Simulation summary

At the r²SCAN level, a neutral Nb-on-Ba antisite (site 1 of 2) in Ba2BiNbO6 (R3) (30-atom cell) shows a calculated gap between the highest occupied and lowest unoccupied levels of 0.000 eV.
At the r²SCAN level, the V$_{Sc}^{×}$ defect (site 1 of 2) in orthorhombic Sc$_3$FeC$_3$ (Cmcm, orthorhombic) (28-site supercell, all Δμ = 0 relative to the elemental phases) (remark: doubtful: it includes the strain energy of another functional's geometry) shows a defect formation energy of 4.49 eV.
At the HSE06 level, the V$_{Se}^{×}$ defect (next to 1 Pt and 2 Te) in a sheet of PtTeSe$_4$ (supercell of 36 atoms) shows an ionisation energy of 5.49 eV.
According to PBEsol, a neutral Zn vacancy in Fe2ZnGa (P4/mmm) (32-atom cell) has a DOS within ~0.4 eV of E$_F$ of 0.744 states/eV per atom, a spin polarisation near the Fermi level of -57.33 %, a total magnetic moment per cell of 34.36 Bohr magnetons and a maximum local spin moment of 2.215 Bohr magnetons.
At the HSE06 level, trigonal RbMgRhCl$_6$ (P312, trigonal) shows a calculated largest E$_g$ near the Fermi energy of 3.650 eV and a calculated gap between the highest occupied and lowest unoccupied levels of 3.650 eV.
According to PBEsol, monoclinic Fe$_2$Pt$_2$PdNi$_3$ (C2/m, monoclinic) has a DOS within ~0.4 eV of E$_F$ of 0.950 states/eV per atom, a spin polarisation near the Fermi level of -55.48 % and a maximum local spin moment of 3.104 Bohr magnetons.
According to LDA, tetragonal YMo$_2$Si$_2$C (P4/mmm, tetragonal) has a DOS within ~0.4 eV of E$_F$ of 0.550 states/eV per atom.
According to optB86b-vdW, Nb2Cr3Si (P63/mmc) (remark: doubtful: it includes the strain energy of another functional's geometry) has an E$_f$ of -0.33 eV atom⁻¹.
According to TM, the (010) surface of CaO2 (Pna21) (5.4 Å film) (remark: doubtful: it includes the strain energy of another functional's geometry) has a γ$_{surf}$ of 1.52 J m-2.
According to PBEsol, a monoclinic Cu$_2$CdGeS$_3$Te(010) slab (Cm, monoclinic) (7.9-Å-thick slab) has an ionisation energy of 5.40 eV.
According to HSE06, a neutral Ge vacancy (site 9 of 14) in SnGe7 (Pm) (32-atom cell, Ge-rich) (remark: doubtful: it includes the strain energy of another functional's geometry) has a defect formation energy of 1.98 eV.
According to HSE06, a monoclinic CdZn$_4$S$_2$Te$_3$(010) slab (Cm, monoclinic) (6.2-Å-thick slab) has a ⟨d$_{NN}$⟩ of 2.417 Å, a vertical distance between the film's topmost and bottommost nuclei of 4.743 Å and a minimum nearest-neighbour distance of 2.266 Å.
According to sX-LDA, a trigonal Rb$_2$LiAlF$_6$(11$\bar{2}$0) slab (P$\bar{3}$m1, trigonal) (5.9-Å-thick slab) has an ionisation energy of 9.45 eV.
According to PBEsol, O substituting for N (site 1 of 3) in HfTi5N5 (P-1) (1 in 15) has a substitution energy E$_{sub}$ of -1.53 eV.
At the rVV10 level, the N$_{Se}$ defect in 1T-VSe$_2$ (1-in-18 replacement) shows a substitution energy E$_{sub}$ of 0.28 eV.
According to MEAM (force field), a hexagonal PdNi$_5$(10$\bar{1}$0) slab (P$\bar{6}$2m, hexagonal) (7.5-Å-thick slab) has a γ$_{surf}$ of 1.89 J m-2.